DFT results

1. LaLuO3 (P3m1), -0.75% uniaxial strain along [11-20]: PBEsol mean transverse strain 0.383 %
2. YHfNi2 (P4/mmm): SOGGA (remark: without LO-TO splitting) highest zone-center phonon frequency 174 cm-1
3. Cs3LuF6 (Fm-3m): PBEsol lowest optical phonon at the zone centre (negative if imaginary) -85.27 cm⁻¹, mean electronic relative permittivity 2.259, long-wavelength refractive index (mean over directions) 1.503, birefringence (extraordinary less ordinary index) 0.000
4. rhombohedral Cd₃ZnS₂Te₂ (R3m, no. 160): HISS+SOC volume 28.1 Å³/atom
5. orthorhombic CdHgSSe (Ima2, no. 46): PBE0 calculated band gap 1.52 eV
6. TaMo7 (P4/mmm): EAM (force field) volume 15.8 Å³/atom
7. monoclinic S (C2/c, no. 15), +1.5% (100) biaxial strain: LDA calculated band gap 1.93 eV; vs experiment: unstrained S (native sulfur, Fddd): band gap 2.6 eV (approximate)
8. tetragonal MgIr₂O₆ (P-42₁m, no. 113): PBEsol volume 10.7 Å³/atom
9. trigonal Pb₇Sn₂ (P-31m, no. 162): MACE-MPA-0 (machine-learned potential) lowest optical phonon at the zone centre (negative if imaginary) 25.36 cm⁻¹
10. rhombohedral BaCoNi₃O₈ (R-3m, no. 166): rev-vdW-DF2 density of states within about 0.4 eV of the Fermi level 0.603 states/eV per atom, spin polarisation near the Fermi level 29.99 %, largest spin moment on one atom 0.215 μB
11. Hf2PtS2Se4 (Cm), +2% uniaxial strain along [001]: r²SCAN+D3(BJ) energy relative to the unstrained cell 0.480 meV/atom, uniaxial stress, positive in tension 0.380 GPa
12. cubic CsRbNaYCl₆ (F-43m, no. 216): r2SCAN calculated band gap 5.67 eV
13. monoclinic BaSrCdLaTe₄ (P2/m, no. 10): r2SCAN volume 36.4 Å³/atom
14. Ag2CdSiSTe3 (Cm), Cm order with 50% unlike pairs: CAM-B3LYP (remark: doubtful: it includes the strain energy of another functional's geometry) energy relative to the Cm order with 67% unlike pairs -8.331 meV/atom
15. Sr2In6Sn (P-3m1): PBEsol volume 27.8 Å³/atom
16. rhombohedral Cd₅Zn₂Se₂Te₅ (R3m, no. 160), uniaxial [0001] strain of +1.6%: Stillinger-Weber (force field) energy relative to the unstrained cell 1.634 meV/atom, uniaxial stress, positive in tension 1.081 GPa